Simulation summary

- reaction of the HF2⁻ ion with SiH2(GeH3)-H (a cluster model of SiGe) in water that breaks the Si-H bond, extra explicit waters: 3, etchant: 1 M, mechanism: associative: r2SCAN-D4/SMD//B3LYP-D4 (remark: this method missed its lab check) Gibbs energy of the reactant complex relative to the separated reactants (25 °C) 29.5 kJ/mol, Gibbs energy of the first transition state relative to the separated reactants (Si-F forms, 25 °C) 59.3 kJ/mol, Gibbs energy of the intermediate relative to the separated reactants (adduct, 25 °C) 52.7 kJ/mol, Gibbs energy of the second transition state relative to the separated reactants (Si-H breaks and H transfer, 25 °C) 62.5 kJ/mol, Gibbs energy of the product complex relative to the separated reactants (25 °C) -47.6 kJ/mol
- the aqueous cleavage of the Ga-As bond of Ga(OH)2(H2O)-AsH2 (a cluster model of GaAs) by HF2⁻, 3 further explicit waters, etchant at 1 mol/L, a path on which the metal first binds the new group: ωB97M-V/SMD//B3LYP-D4 (remark: this method missed its lab check; includes the metal's uptake of water; the metal may hold too few waters) Gibbs energy of the reactant complex relative to the separated reactants (25 °C) -2.7 kJ/mol, Gibbs energy of the first transition state relative to the separated reactants (Ga-F forms, 25 °C) 28.4 kJ/mol, Gibbs energy of the first intermediate relative to the separated reactants (with the bond whole and a new group other than water on the metal, 25 °C) -14.3 kJ/mol, Gibbs energy of the second transition state relative to the separated reactants (H transfer, 25 °C) 46.0 kJ/mol, Gibbs energy of the second intermediate relative to the separated reactants (with the bond whole and a new group other than water on the metal, 25 °C) 32.3 kJ/mol, Gibbs energy of the product complex relative to the separated reactants (25 °C) -29.3 kJ/mol
- hydrolytic cleavage of the silicon–nitrogen bond of the SiCN model compound Si(CH3)3-NHSiH3 by H2O in an aqueous medium, adduct-free direct route in pure H₂O, 3 explicit waters in addition to the reactants: ωB97M-V/C-PCM//B3LYP-D4 (remark: this method missed its lab check) Gibbs energy of the reactant complex relative to the separated reactants (25 °C) 24.8 kJ/mol, Gibbs energy of the transition state relative to the separated reactants (Si-O forms, Si-N breaks and H transfer, 25 °C) 134.1 kJ/mol, Gibbs energy of the product complex relative to the separated reactants (25 °C) -10.9 kJ/mol
- the aqueous cleavage of the Mo-O bond of MoO2(OH)-OMoO2OH (a cluster model of MoO3) by HF with H3O⁺, 3 further explicit waters, etchant at 1 mol/L, its parts already together, a path on which the metal first binds the new group: ωB97M-V/C-PCM//B3LYP-D4 (remark: this method missed its lab check; includes the metal's uptake of water; the metal may hold too few waters; forms with a further bridge, which can be much lower, were left out) Gibbs energy of the reactant complex relative to the separated reactants (25 °C) 54.8 kJ/mol, Gibbs energy of the first intermediate relative to the separated reactants (with the bond whole and a new group other than water on the metal, 25 °C) 1.6 kJ/mol, Gibbs energy of the second transition state relative to the separated reactants (H transfer, 25 °C) 6.4 kJ/mol, Gibbs energy of the second intermediate relative to the separated reactants (with the bond whole and a new group other than water on the metal, 25 °C) 6.1 kJ/mol, Gibbs energy of the product complex relative to the separated reactants (25 °C) 56.9 kJ/mol
- aqueous cleavage of the Ge-Ge bond of Ge(GeH3)(OH)2-GeH3 (a cluster model of germanium) by water (helped by F⁻), direct reaction in 1 M etchant without forming an adduct, 3 extra explicit solvent waters: ωB97M-V/C-PCM//B3LYP-D4 (remark: this method missed its lab check) Gibbs energy of the reactant complex relative to the separated reactants (25 °C) 14.5 kJ/mol, Gibbs energy of the first transition state relative to the separated reactants (Ge-O forms, Ge-Ge breaks and H transfer, 25 °C) 100.8 kJ/mol, Gibbs energy of the first intermediate relative to the separated reactants (with the bond broken and a new group on the center, 25 °C) 94.0 kJ/mol, Gibbs energy of the second intermediate relative to the separated reactants (with the bond broken and a new group on the center, 25 °C) 106.1 kJ/mol, Gibbs energy of the third transition state relative to the separated reactants (H transfer, 25 °C) 103.9 kJ/mol, Gibbs energy of the product complex relative to the separated reactants (25 °C) 0.1 kJ/mol
- the aqueous oxidation of the Si-Si bond of Si(OH)F2-SiH3 (a cluster model of silicon) by H2O2, 3 further explicit waters, etchant at 1 mol/L, multistep oxidation: LC-ωPBE-D3(BJ)/SMD//B3LYP-D4 (remark: this method missed its lab check) Gibbs energy of the reactant complex relative to the separated reactants (25 °C) 24.8 kJ/mol, Gibbs energy of the intermediate relative to the separated reactants (adduct, 25 °C) 51.7 kJ/mol, Gibbs energy of the second transition state relative to the separated reactants (Si-O forms, Si-Si breaks, O-O breaks and H transfer, 25 °C) 93.5 kJ/mol, Gibbs energy of the product complex relative to the separated reactants (25 °C) -512.2 kJ/mol
- aqueous cleavage of the Si-N bond of Si(NH2)2F-NHSiH3 (a cluster model of silicon nitride) by water (helped by acetic acid), extra explicit waters: 3, etchant: 1 M, mechanism: associative: LC-ωPBE-D3(BJ)/SMD//B3LYP-D4 (remark: this method missed its lab check) Gibbs energy of the reactant complex relative to the separated reactants (25 °C) 11.2 kJ/mol, Gibbs energy of the first transition state relative to the separated reactants (Si-O forms, 25 °C) 26.8 kJ/mol, Gibbs energy of the first intermediate relative to the separated reactants (adduct, 25 °C) -6.1 kJ/mol, Gibbs energy of the second intermediate relative to the separated reactants (adduct, 25 °C) -27.9 kJ/mol, Gibbs energy of the third transition state relative to the separated reactants (H transfer, 25 °C) -15.1 kJ/mol, Gibbs energy of the third intermediate relative to the separated reactants (adduct, 25 °C) -28.1 kJ/mol
- aqueous-phase Si–C scission by F⁻ in the Si(OH)3-CH2SiH3 cluster model of SiC or SiCO, 1 further explicit water, etchant at 1 mol/L, associative path: r2SCAN-D4/SMD//B3LYP-D4 (remark: this method missed its lab check; with so few waters the separated reactants lie too high, so the etchant seems too reactive) Gibbs energy of the reactant complex relative to the separated reactants (25 °C) -20.5 kJ/mol, Gibbs energy of the first transition state relative to the separated reactants (Si-F forms, 25 °C) 8.9 kJ/mol, Gibbs energy of the intermediate relative to the separated reactants (adduct, 25 °C) -0.5 kJ/mol, Gibbs energy of the second transition state relative to the separated reactants (Si-C breaks and H transfer, 25 °C) 82.6 kJ/mol, Gibbs energy of the product complex relative to the separated reactants (25 °C) -88.2 kJ/mol
- aqueous-phase scission of the silicon–nitrogen bond in Si(CH2SiH3)(OH)2-NHSiH3 (a molecular model for SiCN) by the HF2⁻ ion, extra explicit waters: 3, etchant: 1 M, mechanism: associative: ωB97M-V/SMD//B3LYP-D4 (remark: this method missed its lab check) Gibbs energy of the reactant complex relative to the separated reactants (25 °C) 15.3 kJ/mol, Gibbs energy of the first transition state relative to the separated reactants (Si-F forms, 25 °C) 64.2 kJ/mol, Gibbs energy of the intermediate relative to the separated reactants (adduct, 25 °C) 7.2 kJ/mol, Gibbs energy of the product complex relative to the separated reactants (25 °C) -28.8 kJ/mol
- aqueous-phase scission of the silicon–oxygen bond in Si(OSiH3)(OH)2-OH (a molecular model for SiO2) by the F⁻ ion, extra explicit waters: 3, etchant: 1 M, mechanism: associative: PBE0-D3(BJ)/SMD//B3LYP-D4 (remark: this method missed its lab check) Gibbs energy of the reactant complex relative to the separated reactants (25 °C) 2.5 kJ/mol, Gibbs energy of the first transition state relative to the separated reactants (Si-F forms, 25 °C) 51.7 kJ/mol, Gibbs energy of the intermediate relative to the separated reactants (adduct, 25 °C) 28.9 kJ/mol, Gibbs energy of the second transition state relative to the separated reactants (Si-O breaks and 2 H transfers, 25 °C) 77.2 kJ/mol, Gibbs energy of the product complex relative to the separated reactants (25 °C) 19.4 kJ/mol
- reaction of the OH⁻ ion with Si(SiH3)(SnH3)(OH)-H (a cluster model of SiGeSn) in water that breaks the Si-H bond, extra explicit waters: 3, etchant: 1 M, mechanism: associative: r2SCAN-D4/SMD//B3LYP-D4 (remark: this method missed its lab check) Gibbs energy of the reactant complex relative to the separated reactants (25 °C) -22.0 kJ/mol, Gibbs energy of the first transition state relative to the separated reactants (Si-O forms, 25 °C) 31.1 kJ/mol, Gibbs energy of the first intermediate relative to the separated reactants (adduct, 25 °C) 7.7 kJ/mol, Gibbs energy of the second transition state relative to the separated reactants (Si-H breaks, 25 °C) 33.4 kJ/mol, Gibbs energy of the second intermediate relative to the separated reactants (with the bond broken and a new group on the center, 25 °C) 9.6 kJ/mol, Gibbs energy of the product complex relative to the separated reactants (25 °C) -89.1 kJ/mol
- aqueous-phase scission of the silicon–oxygen bond in Si(OH)F2-OSi(OH)3 (a molecular model for SiO2) by the F⁻ ion, extra explicit waters: 3, etchant: 1 M, mechanism: associative: PBE0-D3(BJ)/SMD//B3LYP-D4 (remark: this method missed its lab check) Gibbs energy of the reactant complex relative to the separated reactants (25 °C) -18.7 kJ/mol, Gibbs energy of the first transition state relative to the separated reactants (Si-F forms, 25 °C) 9.4 kJ/mol, Gibbs energy of the first intermediate relative to the separated reactants (adduct, 25 °C) -25.3 kJ/mol, Gibbs energy of the second transition state relative to the separated reactants (Si-O forms, 25 °C) 15.8 kJ/mol, Gibbs energy of the second intermediate relative to the separated reactants (adduct, 25 °C) 12.1 kJ/mol, Gibbs energy of the third transition state relative to the separated reactants (Si-O breaks and 3 H transfers, 25 °C) 45.3 kJ/mol
- aqueous-phase scission of the tin–oxygen bond in Sn(OH)3-OSn(OH)3 (a molecular model for SnO2) by the OH⁻ ion, microsolvated by 2 additional H2O, c(etchant) = 1 mol/L, bond hydrolysis: LC-ωPBE-D3(BJ)/SMD//B3LYP-D4 (remark: this method missed its lab check; includes the metal's uptake of water; the metal may hold too few waters; forms with a further bridge, which can be much lower, were left out) Gibbs energy of the reactant complex relative to the separated reactants (25 °C) -131.2 kJ/mol, Gibbs energy of the transition state relative to the separated reactants (Sn-O breaks, 25 °C) -83.4 kJ/mol, Gibbs energy of the product complex relative to the separated reactants (25 °C) -95.7 kJ/mol
- aqueous-phase scission of the hafnium–oxygen bond in Hf(OH)3-OHf(OH)3 (a molecular model for HfO2) by the OH⁻ ion, microsolvated by 4 additional H2O, c(etchant) = 1 mol/L, bond hydrolysis: ωB97M-V/SMD//B3LYP-D4 (remark: this method missed its lab check; includes the metal's uptake of water; the metal may hold too few waters; forms with a further bridge, which can be much lower, were left out) Gibbs energy of the reactant complex relative to the separated reactants (25 °C) -119.6 kJ/mol, Gibbs energy of the transition state relative to the separated reactants (Hf-O breaks, 25 °C) -64.5 kJ/mol, Gibbs energy of the product complex relative to the separated reactants (25 °C) -99.4 kJ/mol
- the aqueous cleavage of the Si-O bond of Si(OCH3)2(CH2OC(O)(C(CH3)(=CH2)))-OCH3 by acid hydrolysis with H3O⁺, 3 further explicit waters, etchant at 1 mol/L, associative path: r2SCAN-D4/SMD//B3LYP-D4 (remark: this method missed its lab check; probably too high, as the hydronium must stay beside the bond) Gibbs energy of the reactant complex relative to the separated reactants (25 °C) 7.1 kJ/mol, Gibbs energy of the first transition state relative to the separated reactants (Si-O forms and H transfer, 25 °C) 63.1 kJ/mol, Gibbs energy of the first intermediate relative to the separated reactants (adduct, 25 °C) 53.6 kJ/mol, Gibbs energy of the second intermediate relative to the separated reactants (adduct, 25 °C) 52.0 kJ/mol, Gibbs energy of the second transition state relative to the separated reactants (Si-O breaks and H transfer, 25 °C) 60.2 kJ/mol, Gibbs energy of the product complex relative to the separated reactants (25 °C) 4.2 kJ/mol
- aqueous Si-Si cleavage reaction between NH3 and the SiH2(SiH3)-SiH3 cluster model of silicon, direct reaction in 1 M etchant without forming an adduct, 3 extra explicit solvent waters: ωB97M-V/C-PCM//B3LYP-D4 (remark: this method missed its lab check) Gibbs energy of the reactant complex relative to the separated reactants (25 °C) 38.2 kJ/mol, Gibbs energy of the first transition state relative to the separated reactants (Si-N forms and Si-Si breaks, 25 °C) 146.5 kJ/mol, Gibbs energy of the intermediate relative to the separated reactants (with the bond broken and a new group on the center, 25 °C) 141.0 kJ/mol, Gibbs energy of the second transition state relative to the separated reactants (2 H transfers, 25 °C) 151.6 kJ/mol, Gibbs energy of the product complex relative to the separated reactants (25 °C) -19.6 kJ/mol
- the aqueous cleavage of the Ge-O bond of Ge(OH)3-OSi(OH)3 (a cluster model of SiGe's oxide) by HF, 3 further explicit waters, etchant at 1 mol/L, associative path: r2SCAN-D4/SMD//B3LYP-D4 (remark: this method missed its lab check) Gibbs energy of the reactant complex relative to the separated reactants (25 °C) 0.8 kJ/mol, Gibbs energy of the first transition state relative to the separated reactants (Ge-F forms, 25 °C) 19.7 kJ/mol, Gibbs energy of the first intermediate relative to the separated reactants (adduct, 25 °C) -0.7 kJ/mol, Gibbs energy of the second transition state relative to the separated reactants (H transfer, 25 °C) 2.5 kJ/mol, Gibbs energy of the second intermediate relative to the separated reactants (adduct, 25 °C) 5.9 kJ/mol, Gibbs energy of the third transition state relative to the separated reactants (Ge-O breaks, 25 °C) 17.1 kJ/mol
- Si-H bond breaking in SiF3-H (etch species: HF2⁻, solvent: water), extra explicit waters: 3, etchant: 1 M, mechanism: associative: LC-ωPBE-D3(BJ)/SMD//B3LYP-D4 (remark: this method missed its lab check) Gibbs energy of the reactant complex relative to the separated reactants (25 °C) 32.9 kJ/mol, Gibbs energy of the first intermediate relative to the separated reactants (adduct, 25 °C) -18.2 kJ/mol, Gibbs energy of the second transition state relative to the separated reactants (Si-F forms and 2 H transfers, 25 °C) 2.6 kJ/mol, Gibbs energy of the second intermediate relative to the separated reactants (adduct, 25 °C) -7.9 kJ/mol, Gibbs energy of the third transition state relative to the separated reactants (Si-H breaks and H transfer, 25 °C) 7.8 kJ/mol, Gibbs energy of the product complex relative to the separated reactants (25 °C) -129.4 kJ/mol
- Si–Si bond cleavage in the silicon cluster model Si(SiH3)F2-SiH3 by aqueous HO2⁻ with the O–O bond left intact, extra explicit waters: 3, etchant: 1 M, mechanism: associative: DLPNO-CCSD(T)/CBS//B3LYP-D4 plus ωB97M-V/SMD solvation (remark: this method missed its lab check) Gibbs energy of the reactant complex relative to the separated reactants (25 °C) 25.1 kJ/mol, Gibbs energy of the intermediate relative to the separated reactants (adduct, 25 °C) -43.9 kJ/mol, Gibbs energy of the second transition state relative to the separated reactants (Si-O forms, Si-Si breaks and H transfer, 25 °C) 21.7 kJ/mol, Gibbs energy of the product complex relative to the separated reactants (25 °C) -149.9 kJ/mol
- Ti–N bond cleavage in Ti(OH)3-NHTi(OH)3 (a cluster model of an oxidized titanium nitride surface) by OH⁻ in aqueous solution, microsolvated by 3 additional H2O, c(etchant) = 1 mol/L, bond hydrolysis: ωB97M-V/C-PCM//B3LYP-D4 (remark: this method missed its lab check; includes the metal's uptake of water; the metal may hold too few waters; forms with a further bridge, which can be much lower, were left out) Gibbs energy of the reactant complex relative to the separated reactants (25 °C) -73.5 kJ/mol, Gibbs energy of the transition state relative to the separated reactants (Ti-N breaks and H transfer, 25 °C) -72.4 kJ/mol, Gibbs energy of the product complex relative to the separated reactants (25 °C) -118.6 kJ/mol
- aqueous Si–H oxidation of SiF3-H with HO2⁻ as the oxidizing agent, 3 extra explicit H2O, [etchant] = 1 M, multistep oxidation pathway: ωB97M-V/SMD//B3LYP-D4 (remark: this method missed its lab check) Gibbs energy of the reactant complex relative to the separated reactants (25 °C) 16.4 kJ/mol, Gibbs energy of the intermediate relative to the separated reactants (adduct, 25 °C) -61.8 kJ/mol, Gibbs energy of the product complex relative to the separated reactants (25 °C) -518.8 kJ/mol
- aqueous Ge–H oxidation of Ge, modeled by the cluster GeH(GeH3)2-H, with HO2⁻ as the oxidizing agent, 1 further explicit water, etchant at 1 mol/L, one-step oxidation: ωB97M-V/SMD//B3LYP-D4 (remark: this method missed its lab check; with so few waters the separated reactants lie too high, so the etchant seems too reactive) Gibbs energy of the reactant complex relative to the separated reactants (25 °C) 29.2 kJ/mol, Gibbs energy of the product complex relative to the separated reactants (25 °C) -332.3 kJ/mol
- oxidation by aqueous HO2⁻ of the Ge–Ge bond in germanium modeled as a Ge(GeH3)3–GeH3 cluster, 3 extra explicit H2O, [etchant] = 1 M, multistep oxidation pathway: PBE0-D3(BJ)/SMD//B3LYP-D4 (remark: this method missed its lab check) Gibbs energy of the reactant complex relative to the separated reactants (25 °C) 16.3 kJ/mol, Gibbs energy of the intermediate relative to the separated reactants (with the bond broken and nothing in its place, 25 °C) 69.7 kJ/mol, Gibbs energy of the second transition state relative to the separated reactants (Ge-O forms and O-O breaks, 25 °C) 107.4 kJ/mol, Gibbs energy of the product complex relative to the separated reactants (25 °C) -296.8 kJ/mol
- the aqueous cleavage of the Hf-N bond of Hf(OH)3-NH2 (a cluster model of the oxidised surface of a nitride of Hf) by HCl, 3 further explicit waters, etchant at 1 mol/L, its parts already together, a path on which the metal first binds the new group: ωB97M-V/C-PCM//B3LYP-D4 (remark: this method missed its lab check; includes the metal's uptake of water; the metal may hold too few waters) Gibbs energy of the reactant complex relative to the separated reactants (25 °C) -209.7 kJ/mol, Gibbs energy of the first transition state relative to the separated reactants (Hf-Cl forms, 25 °C) -174.4 kJ/mol, Gibbs energy of the intermediate relative to the separated reactants (with the bond whole and a new group other than water on the metal, 25 °C) -213.9 kJ/mol, Gibbs energy of the second transition state relative to the separated reactants (Hf-N breaks and H transfer, 25 °C) -147.7 kJ/mol, Gibbs energy of the product complex relative to the separated reactants (25 °C) -212.2 kJ/mol
- HF2⁻-induced Si–Si cleavage of SiH2(OH)-SiH2SiH3 in water (cluster model for Si), extra explicit waters: 3, etchant: 1 M, mechanism: associative: DLPNO-CCSD(T)/CBS//B3LYP-D4 plus ωB97M-V/SMD solvation (remark: this method missed its lab check) Gibbs energy of the reactant complex relative to the separated reactants (25 °C) 20.9 kJ/mol, Gibbs energy of the first transition state relative to the separated reactants (Si-F forms, 25 °C) 58.2 kJ/mol, Gibbs energy of the first intermediate relative to the separated reactants (adduct, 25 °C) 38.1 kJ/mol, Gibbs energy of the second transition state relative to the separated reactants (Si-Si breaks, 25 °C) 62.8 kJ/mol, Gibbs energy of the second intermediate relative to the separated reactants (with the bond broken and a new group on the center, 25 °C) 47.9 kJ/mol, Gibbs energy of the third transition state relative to the separated reactants (2 H transfers, 25 °C) 59.9 kJ/mol
- aqueous Ga(OH)2(H2O)-SbH2 + HF reaction (Ga–Sb cleavage, GaSb cluster model), pathway with the entering group first bound to the metal, at 1 M etchant with 3 more explicit waters: PBE0-D3(BJ)/SMD//B3LYP-D4 (remark: this method missed its lab check; includes the metal's uptake of water; the metal may hold too few waters) Gibbs energy of the reactant complex relative to the separated reactants (25 °C) -10.7 kJ/mol, Gibbs energy of the first transition state relative to the separated reactants (Ga-F forms, Ga-O breaks and 3 H transfers, 25 °C) 24.9 kJ/mol, Gibbs energy of the first intermediate relative to the separated reactants (with the bond whole and a new group other than water on the metal, 25 °C) -34.6 kJ/mol, Gibbs energy of the second transition state relative to the separated reactants (Ga-Sb breaks, 25 °C) 72.2 kJ/mol, Gibbs energy of the second intermediate relative to the separated reactants (with the bond broken and a new group other than water on the metal, 25 °C) 65.8 kJ/mol, Gibbs energy of the third transition state relative to the separated reactants (H transfer, 25 °C) 69.1 kJ/mol
- oxidative attack of H2O2 on the Si–Si bond of Si(OH)3–SiH3 (a cluster representing silicon) in water, 2 extra explicit H2O, [etchant] = 1 M, multistep oxidation pathway: LC-ωPBE-D3(BJ)/SMD//B3LYP-D4 (remark: this method missed its lab check) Gibbs energy of the reactant complex relative to the separated reactants (25 °C) 18.0 kJ/mol, Gibbs energy of the first intermediate relative to the separated reactants (adduct, 25 °C) 83.6 kJ/mol, Gibbs energy of the second intermediate relative to the separated reactants (adduct, 25 °C) 59.4 kJ/mol, Gibbs energy of the third transition state relative to the separated reactants (Si-O forms, Si-Si breaks, O-O breaks and H transfer, 25 °C) 113.5 kJ/mol, Gibbs energy of the product complex relative to the separated reactants (25 °C) -525.2 kJ/mol
- aqueous cleavage of the Si-H bond of Si(SiH3)3-H (a cluster model of silicon) by HF with HCl, 1 M pre-complexed etchant, +3 explicit H2O, direct reaction, no adduct formed: LC-ωPBE-D3(BJ)/SMD//B3LYP-D4 (remark: this method missed its lab check) Gibbs energy of the reactant complex relative to the separated reactants (25 °C) 26.9 kJ/mol, Gibbs energy of the transition state relative to the separated reactants (Si-F forms, Si-H breaks and 2 H transfers, 25 °C) 99.7 kJ/mol, Gibbs energy of the product complex relative to the separated reactants (25 °C) -32.7 kJ/mol
- hydrolysis of the Si–C bond of Si(CH3)2(OH)-CH3 (a low-k organosilicate cluster model) in aqueous solution, 3 further explicit waters, in pure water, dissociative path: ωB97M-V/C-PCM//B3LYP-D4 (remark: this method missed its lab check) Gibbs energy of the reactant complex relative to the separated reactants (25 °C) 15.4 kJ/mol, Gibbs energy of the first transition state relative to the separated reactants (Si-C breaks and 3 H transfers, 25 °C) 213.1 kJ/mol, Gibbs energy of the intermediate relative to the separated reactants (with the bond broken and nothing in its place, 25 °C) 121.4 kJ/mol, Gibbs energy of the product complex relative to the separated reactants (25 °C) -85.1 kJ/mol
- oxidation in water of the germanium–hydrogen bond of GeH(GeH3)2-H, a cluster representing germanium, by H2SO5, 3 additional explicit water molecules, 1 M preassociated etchant, single-step oxidation: ωB97M-V/SMD//B3LYP-D4 (remark: this method missed its lab check) Gibbs energy of the reactant complex relative to the separated reactants (25 °C) 25.9 kJ/mol, Gibbs energy of the product complex relative to the separated reactants (25 °C) -368.3 kJ/mol
- the aqueous cleavage of the Mo-O bond of MoO2(OH)-OMoO2OH (a cluster model of MoO3) by acetic acid, 3 further explicit waters, etchant at 1 mol/L, a path on which the metal first binds the new group: ωB97M-V/C-PCM//B3LYP-D4 (remark: this method missed its lab check; includes the metal's uptake of water; the metal may hold too few waters; forms with a further bridge, which can be much lower, were left out) Gibbs energy of the reactant complex relative to the separated reactants (25 °C) 27.5 kJ/mol, Gibbs energy of the first intermediate relative to the separated reactants (with the bond whole and a new group other than water on the metal, 25 °C) -29.3 kJ/mol, Gibbs energy of the second transition state relative to the separated reactants (Mo-O forms, 25 °C) 31.6 kJ/mol, Gibbs energy of the second intermediate relative to the separated reactants (with the bond whole and a new group other than water on the metal, 25 °C) -5.3 kJ/mol, Gibbs energy of the third transition state relative to the separated reactants (H transfer, 25 °C) 6.4 kJ/mol, Gibbs energy of the third intermediate relative to the separated reactants (with the bond whole and a new group other than water on the metal, 25 °C) 10.7 kJ/mol
- the aqueous cleavage of the Si-N bond of Si(NH2)2(OH)-NHSiH3 (a cluster model of silicon nitride) by H3PO4, 3 further explicit waters, etchant at 1 mol/L, associative path: DLPNO-CCSD(T)/CBS//B3LYP-D4 plus ωB97M-V/SMD solvation (remark: this method missed its lab check) Gibbs energy of the reactant complex relative to the separated reactants (25 °C) -7.3 kJ/mol, Gibbs energy of the first transition state relative to the separated reactants (Si-O forms and 3 H transfers, 25 °C) 18.1 kJ/mol, Gibbs energy of the first intermediate relative to the separated reactants (adduct, 25 °C) -34.3 kJ/mol, Gibbs energy of the second transition state relative to the separated reactants (H transfer, 25 °C) 7.1 kJ/mol, Gibbs energy of the second intermediate relative to the separated reactants (adduct, 25 °C) -38.9 kJ/mol, Gibbs energy of the third transition state relative to the separated reactants (Si-N breaks, 25 °C) -16.7 kJ/mol